{"compound": "bare Mo(110) surface", "system": "reaction MoOCl4 → MoOCl3* + Cl* at a full inhibitor layer of butanethiol (bound by BuSH → C4H9S* + ½ H2; 5.9 per nm²), less one molecule per cell,, in-plane cell area 1.54 nm²", "method": "optB88-vdW//r2SCAN+rVV10", "remark": "not checked against measurements; an unconfirmed saddle; its electronic state is in doubt; the inhibitors move aside, over an unknown barrier", "energy barrier with respect to the adsorbed state [eV]": -0.02}
{"compound": "H-covered AlN(0001)-(2×2) surface with N adatoms", "system": "reaction SiH4(g) + H* → SiH3* + H2(g) (exchange with a surface group; the molecule's H atom bonds to the surface group's H atom, and the rest of the molecule stays on the surface) at a surface N adatom, in-plane supercell area 1.00 nm²", "method": "r2SCAN+rVV10", "remark": "not checked against measurements", "activation energy with respect to the adsorbed reactant [eV]": 2.66, "TS energy vs. separated reactants [eV]": 2.41, "overall energy barrier including desorption (largest rise from any state to a later one) [eV]": 2.66}
{"compound": "H-free amorphous silicon oxycarbide with 9 at.% C (Si42C10O64 model)", "system": "reaction Si-C + NH3 → Si-NH2 + H-C of one molecule with one Si-C bond, one typical bond, r(Si–C) = 1.89 Å, CN(attacked Si) = 3 O + 1 C, CN(leaving C) = 4 Si, θ at C = 107°, 114°, 117° relative to the bond", "method": "r2SCAN on r2SCAN+rVV10 geometries", "remark": "barely checked against measurements; the glass is a bond-switching model; other bonds change too; probably about 0.2 eV too low, to judge by coupled cluster on molecules; includes the molecule's move from another atom, where it may react more easily", "E_act with respect to the molecule's most favorable state next to the bond [eV]": 2.86}
{"compound": "La2O3 (0001) (hexagonal, hydroxylated, 10.0 OH/nm²)", "system": "reaction O-Hf(C5H5)(NMe2)2* + H2O → O-Hf(C5H5)(NMe2)(OH)* + HNMe2 (co-reactant's ligand exchange; following O-H* + HfCp(NMe2)3 → O-Hf(C5H5)(NMe2)2* + HNMe2; the grafted Hf is bonded to one O and one OH of the surface), in-plane supercell area 1.20 nm²", "method": "ωB97M-V//r2SCAN+rVV10", "remark": "r2SCAN+rVV10 missed its lab check on barriers; the barrier may be largely the molecule's release from another site", "activation energy with respect to the adsorbed reactant [eV]": 0.16, "TS energy vs. separated reactants [eV]": -0.62, "reverse barrier relative to an intermediate state [eV]": 0.21}
{"compound": "amorphous Si3N4 with 4.3 NH2 and 4.3 NH per 100 Å² of surface", "system": "reaction N-H* + Hf(MeCp)2Me2 → N-Hf(MeCp)Me2* + MeCpH (Hf(MeCp)2Me2 = dimethylbis(methylcyclopentadienyl)hafnium), in-plane cell area 2.33 nm²", "method": "r2SCAN+rVV10", "remark": "this method missed its lab check on barriers; its edge-sharing tetrahedra may be unusually reactive; one patch of a glass that a learned potential made; the slab has a lower form", "energy barrier with respect to the adsorbed state [eV]": 1.88, "apparent activation energy relative to the separated reactants [eV]": 0.99}
{"compound": "H/Ge(001)-(2×1)", "system": "reaction Si3H8(g) + H* → SiH3* + Si2H6(g) (exchange with a surface group; the molecule's Si atom gives one of its own H atoms to the leaving group, and takes the surface's) at a surface Ge atom, in-plane supercell area 2.56 nm²", "method": "HSE06-D3(BJ)//r2SCAN+rVV10", "remark": "not checked against measurements; a higher saddle may lie on the way", "activation energy with respect to the adsorbed reactant [eV]": 1.92, "TS energy vs. separated reactants [eV]": 1.23, "barrier for the back reaction of the adsorbed products [eV]": 2.10, "overall energy barrier including desorption (largest rise from any state to a later one) [eV]": 1.92}
{"compound": "amorphous SiO2 with 4.1 Si-CH3 per nm²", "system": "etch step (*O)2Si(CH3)2 + HF(g) + HF(g) → (*O)2SiF(CH3) + CH4(g) + HF(g) (HF replacing CH3, with a second HF as the proton's relay), at the Si that starts bonded to O at 1.64, O at 1.65, C at 1.84 and C at 1.85 Å, whose 1.85 Å bond breaks, 1.45 nm² cell", "method": "HSE06-D3(BJ)//r2SCAN+rVV10 with a CCSD(T) cluster correction", "remark": "r2SCAN+rVV10 missed its lab check on barriers; may include the release of crowding strain; one patch of a glass that a learned potential made; one site of one small amorphous model", "reaction barrier measured from the adsorbed initial state [eV]": 2.38, "ETS (relative to separated reactants) [eV]": 1.63, "transition-state energy relative to the adsorbed products [eV]": 3.74}
{"compound": "amorphous Al2O3 with 7.2 OH per 100 Å² of surface", "system": "reaction O-H* + Mo(MeCp)(CO)2(NO) → O-Mo(CO)2(NO)* + MeCpH (Mo(MeCp)(CO)2(NO) = dicarbonyl(methylcyclopentadienyl)(nitrosyl)molybdenum), in-plane cell area 1.11 nm²", "method": "ωB97M-V//r2SCAN+rVV10", "remark": "r2SCAN+rVV10 missed its lab check on barriers; a higher saddle may lie on the way; crowded by its periodic images; one patch of a glass that a learned potential made; the slab has a lower form", "energy barrier with respect to the adsorbed state [eV]": 1.88, "apparent activation energy relative to the separated reactants [eV]": 0.62}
{"compound": "Si(100)-(2×1), with one H on each dimer atom", "system": "etch step (*Si)2SiF2 + HF(g) → (*Si)SiF3 + *SiH (HF breaking the Si-Si back bond; once the site has reacted with 1 HF), 1.18 nm² cell", "method": "ωB97M-V//r2SCAN+rVV10", "remark": "r2SCAN+rVV10 missed its lab check on barriers", "reaction barrier with respect to the adsorbed reactant [eV]": 1.73, "ETS relative to the separated reactants [eV]": 1.45, "reverse barrier [eV]": 2.78}
{"compound": "amorphous AlOF", "system": "ligand transfer F* + HCl → Cl* + HF, which hands Cl to a top Al atom (originally bonded to 4 F and 2 O), 1.39 nm² slab cell", "method": "ωB97M-V//r2SCAN+rVV10", "remark": "r2SCAN+rVV10 missed its lab check on barriers; a higher saddle may lie on the way; one site of one small amorphous model; the barrier may be largely the molecule's release from another site; the saddle may be that of another motion; the starting site has a lower form", "reaction barrier with respect to the adsorbed reactant [eV]": 0.79, "ETS relative to the separated reactants [eV]": 0.20, "barrier for the reverse step, starting from an intermediate [eV]": 0.59, "overall barrier including desorption (largest rise from any state to a later one) [eV]": 0.87}
{"compound": "H-covered diamond(111)", "system": "reaction CH3(g) + H* → CH4(g) (abstraction by a radical) at a surface C atom, in-plane supercell area 0.88 nm²", "method": "r2SCAN+rVV10", "remark": "this method missed its lab check on barriers", "activation energy with respect to the adsorbed reactant [eV]": 0.35, "TS energy vs. separated reactants [eV]": 0.23, "barrier for the back reaction of the adsorbed products [eV]": 0.66, "overall energy barrier including desorption (largest rise from any state to a later one) [eV]": 0.35}
{"compound": "bare (110) surface of rutile SnO2", "system": "ligand transfer O* + SF4 → O-SF3* + F*, which hands F to a top Sn atom (originally bonded to 5 O), 1.29 nm² slab cell", "method": "r2SCAN+rVV10", "remark": "not checked against measurements; no saddle was found; sensitive to the slab's thickness", "ΔE‡ relative to the initial state [eV]": 0.00}
{"compound": "hydroxylated β-Ga2O3(010) surface (5.8 terminal OH nm⁻², 5.8 bridging OH nm⁻²)", "system": "reaction O-H* + (O)2GaMe* → (O)3Ga* + CH4 (later ligand exchange; following O-H* + GaMe3 → O-GaMe2* + CH4 and then O-H* + O-GaMe2* → (O)2GaMe* + CH4; the grafted Ga is bonded to two O and two OH of the surface), in-plane supercell area 1.37 nm²", "method": "ωB97M-V//r2SCAN+rVV10", "remark": "r2SCAN+rVV10 missed its lab check on barriers", "forward activation energy [eV]": 1.75, "barrier for the back reaction of the adsorbed products [eV]": 1.34}
{"compound": "Cu2O(100) with 5.6 bridging OH per nm² (a model of copper's native oxide)", "system": "reaction AlMe3 → C3H8Al* + H* (by C-H scission; AlMe3 = trimethylaluminium), 1.43 nm² cell", "method": "HSE06-D3(BJ)//r2SCAN+rVV10", "remark": "r2SCAN+rVV10 missed its lab check on barriers; a lower path may exist", "energy barrier with respect to the adsorbed state [eV]": 1.61, "apparent activation energy relative to the separated reactants [eV]": 0.11}
{"compound": "hydroxylated m-HfO2(001), OH_br density = 7.6 nm⁻² (br = bridging)", "system": "reaction O-H* + (O)2HfCl2* → (O)3HfCl* + HCl (later ligand exchange; following O-H* + HfCl4 → O-HfCl3* + HCl and then O-H* + O-HfCl3* → (O)2HfCl2* + HCl; the grafted Hf is bonded to three O of the surface; one surface proton has also moved), in-plane supercell area 1.06 nm²", "method": "rev-vdW-DF2//r2SCAN+rVV10", "remark": "r2SCAN+rVV10 missed its lab check on barriers; may be largely strain; the saddle may be that of another motion", "forward activation energy [eV]": 1.31, "reverse barrier relative to an intermediate state [eV]": 0.45, "overall energy barrier including desorption (largest rise from any state to a later one) [eV]": 1.57}
{"compound": "otherwise hydrogen-terminated 4H-SiC(0001) surface with steps one bilayer high", "system": "reaction F* + H* → HF(g) (recombinative desorption) at an atom of a step's edge and the lower terrace's nearest (C-F and Si-H), in-plane supercell area 2.62 nm²", "method": "HSE06-D3(BJ)//r2SCAN+rVV10", "remark": "r2SCAN+rVV10 missed its lab check on barriers", "forward activation energy [eV]": 2.84, "barrier for the back reaction of the adsorbed products [eV]": 0.99}
{"compound": "hydroxylated m-ZrO2(-111), OH_br density = 4.5 nm⁻² (br = bridging)", "system": "reaction O-Zr(NEtMe)3* + H2O → O-Zr(NEtMe)2(OH)* + HNEtMe (co-reactant's ligand exchange; following O-H* + Zr(NEtMe)4 → O-Zr(NEtMe)3* + HNEtMe; the grafted Zr is bonded to two O of the surface), in-plane supercell area 1.33 nm²", "method": "RPBE//r2SCAN+rVV10", "remark": "r2SCAN+rVV10 missed its lab check on barriers; the barrier may be largely the molecule's release from another site", "activation energy with respect to the adsorbed reactant [eV]": 0.66, "TS energy vs. separated reactants [eV]": 0.23, "barrier for the back reaction of the adsorbed products [eV]": 0.69}
{"compound": "(0001) facet of LaF3", "system": "ligand transfer F* + Si(CH3)4 → CH3* + SiF(CH3)3, which hands CH3 to a top La atom (originally bonded to 9 F), 1.33 nm² slab cell", "method": "ωB97M-V//r2SCAN+rVV10", "remark": "r2SCAN+rVV10 missed its lab check on barriers", "reaction barrier with respect to the adsorbed reactant [eV]": 2.13, "ETS relative to the separated reactants [eV]": 1.58}
{"compound": "hydrogen-passivated silicon (001) 2×1 surface at +1.5% strain parallel to the surface", "system": "reaction Ge (second layer) + Si (top layer) → Ge (top layer) + Si (second layer) (direct exchange between the top two layers; the two bonded atoms swap places directly, with no adatom or vacancy to help), in-plane supercell area 2.44 nm²", "method": "RPBE//r2SCAN+rVV10", "remark": "not checked against measurements; a bare dimer is flat rather than buckled in some state; on this stretched face a flat dimer may be lower", "forward activation energy [eV]": 3.51, "reverse barrier [eV]": 3.41}
{"compound": "otherwise uncovered Si(001)-2×1 surface, one As atom buried just below the reacting site", "system": "reaction H* + H* → H2(g) (recombinative desorption) at neighbouring atoms of two dimers in one row (Si-H and Si-H), in-plane supercell area 2.36 nm²", "method": "r2SCAN+rVV10", "remark": "this method missed its lab check on barriers; a bare dimer is flat rather than buckled in some state; its electronic state is in doubt; the path was followed in a higher electronic state", "forward activation energy [eV]": 2.36, "barrier for the back reaction of the adsorbed products [eV]": 0.13}
{"compound": "bare Ru(0001) surface", "system": "reaction C6H13S* → C6H12 + SH* at a full inhibitor layer of hexanethiol (bound by HexSH → C6H13S* + ½ H2; 5.7 per nm²), in-plane cell area 1.57 nm²", "method": "r2SCAN+rVV10", "remark": "this method missed its lab check on layers' densities and losses; a lower path may exist", "barrier height [eV]": 1.73}
{"compound": "β-ZrF4 (100) facet", "system": "ligand transfer F* + CCl4 → Cl* + CFCl3, which hands Cl to a top Zr atom (originally bonded to 6 F), 1.54 nm² slab cell", "method": "RPBE//r2SCAN+rVV10", "remark": "r2SCAN+rVV10 missed its lab check on barriers", "reaction barrier with respect to the adsorbed reactant [eV]": 0.64, "ETS relative to the separated reactants [eV]": 1.34, "barrier for the reverse step, starting from an intermediate [eV]": 0.03, "overall barrier including desorption (largest rise from any state to a later one) [eV]": 1.34}
{"compound": "(01-12) facet of InF3", "system": "ligand transfer F* + Hacac → acac* + HF, which hands acac to a top In atom (originally bonded to 6 F), 1.17 nm² slab cell", "method": "ωB97M-V//r2SCAN+rVV10", "remark": "r2SCAN+rVV10 missed its lab check on barriers; the barrier may be largely the molecule's release from another site", "reaction barrier with respect to the adsorbed reactant [eV]": 0.62, "ETS relative to the separated reactants [eV]": -0.57, "ETS − E_products(ads) [eV]": 0.19}
{"compound": "bare TiN(100)", "system": "reaction [C6H6N]* + Mo(PhEt)2 → [C6H6N]Mo(PhEt)* + PhEt (Mo(PhEt)2 = bis(ethylbenzene)molybdenum) at a full inhibitor layer of aniline (bound by aniline → C6H6N* + ½ H2; 4.5 per nm²), 1.78 nm² cell", "method": "rev-vdW-DF2//r2SCAN+rVV10", "remark": "not checked against measurements; from a constrained structure, not a true saddle", "energy barrier with respect to the adsorbed state [eV]": 6.41}
{"compound": "bare W(110) surface", "system": "reaction nPrCOOH → C4H7O* + O* + H* (in which further bonds part too; nPrCOOH = butanoic acid), in-plane cell area 1.13 nm²", "method": "RPBE//r2SCAN+rVV10", "remark": "r2SCAN+rVV10 missed its lab check on barriers; the adsorbed molecule has a nearly broken bond", "energy barrier with respect to the adsorbed state [eV]": 0.52}